Computed values

| Formula | Symmetry | System | Method | Remark | Result | measured |
|---|---|---|---|---|---|---|
| CdMg4S2Te3 | Cm | - | r²SCAN | - | formation energy -1.1 eV/atom | - |
| VFeF6 | #148 | - | HSE | - | formation energy -3.0 eV/atom | - |
| SrZnC2O6 | #148 | +1.5% biaxial strain in the (10-10) plane, other dimensions held | DD-PBE0 | - | theoretical minimum direct energy gap 8.671 eV | - |
| AlInS2Se | #9 | - | PET-OMat-S (machine-learned potential) | - | incompressibility 25 GPa | - |
| Mg4MoTeO10 | #38 | - | GAM | - | volume per atom 12 Å³ per atom | - |
| Ca3AgGa2 | P4/mmm | - | MACE-MPA-0 (machine-learned potential) | - | C44 29.28 GPa; Poisson's ratio from the Hill-averaged bulk and shear moduli 0.211; polycrystalline longitudinal sound velocity 4.036 km/s; transverse wave speed cT in a polycrystalline solid 2.442 km/s; θD^el 274.4 K | - |
| Ti2PtNiGe2 | #160 | +2% uniaxial strain along [0001] | HSE | - | theoretical bandgap 1.0 eV | - |
| BaMn2PbGe | Cmcm | - | r²SCAN | not the ground state | density of states within about 0.4 eV of the Fermi energy 0.326 states/eV per atom; spin polarization ratio near the Fermi energy 22.01 %; largest normal-mode wavenumber at the simulation cell's Brillouin-zone center 217.4 1/cm; largest local magnetic moment (spin contribution) 4.135 Bohr magnetons | - |
| L12 TiRh3 | - | +3% uniaxial strain along [111], other dimensions held | HSE03 | - | theoretical bandgap 0.0 eV | unstrained TiRh3 (Pm-3m): band gap 0 eV (a metal, no gap) |
| AgCuCdGeS4 | #82 | on the lattice of AgCuCdSiS4 | HSE | - | theoretical bandgap 1.6 eV | - |
| Ba3LaY3O9 | #146 | - | r²SCAN | doubtful | hole conductivity effective mass (directional harmonic mean) 1.682 m₀ | - |
| Rb2AuH5 | #107 | +1.2% biaxial strain in the (001) plane | G0W0+BSE | - | Eb^exc of the direct-exciton ground state 1.446 eV; photon energy of the first optically allowed exciton resonance 3.056 eV | - |
| RhGaBr6 | #5 | - | HSE06+D3 | - | D_calc 4.859 g/cc; mean nearest-neighbour (NN) spacing 2.479 Å; lattice constant a 6.380 Å; b lattice parameter 11.04 Å; lattice constant c 6.642 Å; β (conventional cell) 107.8 deg | - |
| Pb6S2SeTe3 | #12 | - | HISS+SOC | - | theoretical bandgap 0.4 eV | - |
| MgZn5CdO7 | #8 | - | MACE-MPA-0 (machine-learned potential) | - | incompressibility 117 GPa | - |
| CuGa3As2Se2 | P-4m2 | - | r²SCAN | - | shear modulus (VRH average) 38.58 GPa; E_VRH 98.05 GPa; C11 133.2 GPa; C12 27.36 GPa; C13 53.66 GPa | - |